WMo3N2 [#25], -1% uniaxial deformation along [001] by MN15-L -> N(E) within ~0.2 eV of EF 0.345 states/eV per atom
Nb2Ca4S9 [#176] by MACE-MPA-0 (machine-learned potential) -> stiffness matrix element C11 33.42 GPa, stiffness matrix element C12 96.82 GPa, stiffness matrix element C13 31.24 GPa, stiffness matrix element C33 56.67 GPa, stiffness matrix element C44 -7.10 GPa
GaCu4Sc [#216] by DFT-HSE06 -> E_form -0.3 eV/atom
L12 Rh3Ti, +3% uniaxial deformation along [001] by DFT-r2SCAN -> lowest optical phonon frequency at Γ (imaginary shown as negative) 155.5 cm⁻¹